compound  system  method  remark  result
indium zinc oxide (amorphous, 5 In per 1 Zn)  In atom (neighbours O at 2.10, 2.17, 2.20 and 2.23 Å; H at 1.75 Å; nearest metal In at 3.02 Å; 1.75 Å from the defect) at an O vacancy holding one H (charge -1; as H on metal; the missing O was bonded to 4 In; nearest metals In at 1.9 Å, In at 2.0 Å, In at 2.3 Å, In at 2.9 Å and Zn at 3.7 Å)  r²SCAN  such values missed their lab check, which had only other elements; a learned potential made the glass; it may ionize in a larger cell; metals trap two of the electrons, and in HSE06 such forms are almost never as stable as charge +1  QCC C_Q for In-115 -400 MHz; asymmetry parameter η of the electric field gradient tensor 0.32
amorphous 10:1:1 indium-gallium-zinc oxide  In atom (bonded to 4 O; to 5 O without the defect; 2.52 Å from the defect) at an O vacancy holding one H (charge +1; as H on metal; the missing O was bonded to 3 In and 1 Ga; nearest metals Ga at 1.9 Å, In at 2.3 Å, In at 2.5 Å, In at 2.8 Å and In at 3.5 Å)  r²SCAN  such values missed their lab check, which had only other elements; a learned potential made the glass  QCC C_Q for In-115 249 MHz; asymmetry parameter η of the electric field gradient tensor 0.68
indium gallium oxide (amorphous, 2 In per 1 Ga)  In atom (with a share of the trapped electrons; neighbours O at 2.14, 2.24 and 2.30 Å; H at 2.10 Å; nearest metal Ga at 2.62 Å; 1.52 Å from the defect) at an O vacancy holding one H (charge -1; as H on metal; the missing O was bonded to 1 In and 2 Ga; nearest metals In at 1.5 Å, Ga at 2.1 Å, Ga at 2.1 Å, In at 3.2 Å and Ga at 3.4 Å)  LAK on r²SCAN geometries  such values missed their lab check, which had only other elements; a learned potential made the glass; the structure isn't a minimum in HSE06; it may ionize in a larger cell; metals trap two of the electrons, and in HSE06 such forms are almost never as stable as charge +1  QCC C_Q for In-115 -353 MHz; asymmetry parameter η of the electric field gradient tensor 0.37
amorphous In-Ga-Zn oxide (In:Ga:Zn = 2:1:3)  In atom (bonded to 5 O; to 6 O without the defect; 3.33 Å from the defect) at interstitial H (charge +1; as a hydroxyl; nearest metals In at 2.6 Å, Ga at 2.6 Å, In at 2.7 Å, In at 3.1 Å and In at 3.2 Å)  r²SCAN  such values missed their lab check, which had only other elements; a learned potential made the glass; includes a lasting rearrangement of the glass  QCC C_Q for In-115 -362 MHz; asymmetry parameter η of the electric field gradient tensor 0.16
amorphous In-Ga oxide (In:Ga = 1:5)  In atom (bonded to 5 O; 3.61 Å from the defect) at an O vacancy holding one H (charge -1; as H on metal; the missing O was bonded to 1 In and 2 Ga; nearest metals Ga at 1.7 Å, In at 1.8 Å, Ga at 2.2 Å, Ga at 3.2 Å and Ga at 3.3 Å)  LAK on r²SCAN geometries  such values missed their lab check, which had only other elements; a learned potential made the glass; metals trap two of the electrons, and in HSE06 such forms are almost never as stable as charge +1  QCC C_Q for In-115 115 MHz
indium zinc oxide (amorphous, 1 In per 1 Zn)  In atom (bonded to 5 O; 2.09 Å from the defect) at an O vacancy (charge +2; the missing O was bonded to 1 In and 2 Zn; nearest metals Zn at 2.0 Å, In at 2.1 Å, Zn at 2.4 Å, Zn at 3.4 Å and Zn at 3.4 Å)  HSE06 on r²SCAN geometries  such values missed their lab check, which had only other elements; a learned potential made the glass; includes a lasting rearrangement of the glass  QCC C_Q for In-115 -216 MHz
amorphous 2:3:1 indium-gallium-zinc oxide  In atom (bonded to 6 O; to 5 O without the defect; 3.71 Å from the defect) at interstitial H (charge -1; as a hydroxyl; nearest metals Ga at 2.1 Å, Ga at 2.3 Å, In at 2.4 Å, Zn at 2.7 Å and Zn at 3.2 Å)  HSE06 on r²SCAN geometries  such values missed their lab check, which had only other elements; a learned potential made the glass; the structure isn't a minimum in HSE06; metals trap two of the electrons, and in HSE06 such forms are almost never as stable as charge +1; the sign means little, as η is near 1  QCC C_Q for In-115 -243 MHz
amorphous 2:1:1 indium-gallium-zinc oxide  In atom (bonded to 5 O; 3.54 Å from the defect) at an O vacancy with one H 2.6 Å away (charge -1; as H on metal; the missing O was bonded to 2 In and 2 Zn; the metals nearest to the vacant site are Zn at 1.6 Å, In at 1.9 Å, In at 2.1 Å, Zn at 2.5 Å and Zn at 3.5 Å)  HSE06 on r²SCAN geometries  such values missed their lab check, which had only other elements; a learned potential made the glass; metals trap two of the electrons, and in HSE06 such forms are almost never as stable as charge +1  QCC C_Q for In-115 -188 MHz
amorphous In-Ga oxide (In:Ga = 3:1)  In atom (bonded to 6 O; 3.06 Å from the defect) at interstitial H (charge -1; as H on metal; nearest metals In at 1.9 Å, In at 1.9 Å, In at 2.4 Å, In at 3.1 Å and In at 3.2 Å)  LAK on r²SCAN geometries  such values missed their lab check, which had only other elements; a learned potential made the glass; usually not the lowest form at this charge  QCC C_Q for In-115 243 MHz
amorphous 3:1:1 indium-gallium-zinc oxide  In atom (with a share of the trapped electrons; neighbours O at 2.17, 2.18 and 2.19 Å; nearest metal Zn at 3.01 Å; 1.89 Å from the defect) at an O vacancy with one H 2.7 Å away (charge -1; as H on metal; the missing O was bonded to 4 In; the metals nearest to the vacant site are In at 1.9 Å, In at 2.3 Å, In at 2.6 Å, In at 2.7 Å and In at 2.8 Å)  HSE06 on r²SCAN geometries  such values missed their lab check, which had only other elements; a learned potential made the glass; it may ionize in a larger cell; metals trap two of the electrons, and in HSE06 such forms are almost never as stable as charge +1  QCC C_Q for In-115 -258 MHz; asymmetry parameter η of the electric field gradient tensor 0.18
amorphous In-Ga-Zn oxide (In:Ga:Zn = 4:1:1)  In atom (bonded to 5 O; 3.62 Å from the defect) at interstitial H (charge +1; as a hydroxyl; nearest metals Zn at 2.3 Å, Ga at 2.5 Å, In at 2.6 Å, In at 3.4 Å and In at 3.4 Å)  r²SCAN  such values missed their lab check, which had only other elements; a learned potential made the glass; includes a lasting rearrangement of the glass  QCC C_Q for In-115 -264 MHz; asymmetry parameter η of the electric field gradient tensor 0.51
amorphous 3:2:1 indium-gallium-zinc oxide  In atom (bonded to 4 O and 1 H; to 6 O without the defect; 1.94 Å from the defect) at an O vacancy holding two H (charge +2; as one H on metal and a hydroxyl; the missing O was bonded to 2 In and 1 Ga; nearest metals In at 2.0 Å, In at 2.1 Å, Ga at 2.8 Å, Ga at 3.0 Å and Ga at 3.4 Å)  LAK on r²SCAN geometries  such values missed their lab check, which had only other elements; a learned potential made the glass  QCC C_Q for In-115 346 MHz
indium zinc oxide (amorphous, 2 In per 1 Zn)  In atom (bonded to 5 O at 2.07 to 2.34 Å), pristine, quenched model 8  r²SCAN with semicore states  such values missed their lab check, which had only other elements; a learned potential made the glass  QCC C_Q for In-115 -268 MHz
indium gallium oxide (amorphous, 1 In per 1 Ga)  In atom (bonded to 5 O and 1 H; to 6 O without the defect; 2.22 Å from the defect) at an O vacancy holding two H (charge +2; as one H on metal and a hydroxyl; the missing O was bonded to 2 In and 1 Ga; nearest metals Ga at 1.8 Å, In at 2.3 Å, In at 2.9 Å, In at 3.7 Å and Ga at 3.7 Å)  HSE06 on r²SCAN geometries  such values missed their lab check, which had only other elements; a learned potential made the glass  QCC C_Q for In-115 -314 MHz
amorphous In-Ga-Zn oxide (In:Ga:Zn = 1:1:4)  In atom (bonded to 6 O at 2.10 to 2.37 Å), defect-free, quenched sample 6  r²SCAN with semicore states  such values missed their lab check, which had only other elements; a learned potential made the glass  QCC C_Q for In-115 186 MHz
amorphous In-Ga-Zn oxide (In:Ga:Zn = 2:1:2)  In atom (with a share of the trapped electrons; neighbours O at 2.16, 2.22 and 2.25 Å; H at 2.29 Å; nearest metal Zn at 2.95 Å; 1.82 Å from the defect) at an O vacancy holding one H (charge -1; as H on metal; the missing O was bonded to 3 In and 1 Zn; nearest metals In at 1.8 Å, In at 2.2 Å, Zn at 2.2 Å, In at 2.3 Å and Zn at 3.7 Å)  HSE06 on r²SCAN geometries  such values missed their lab check, which had only other elements; a learned potential made the glass; it may ionize in a larger cell; metals trap two of the electrons, and in HSE06 such forms are almost never as stable as charge +1  QCC C_Q for In-115 -259 MHz; asymmetry parameter η of the electric field gradient tensor 0.17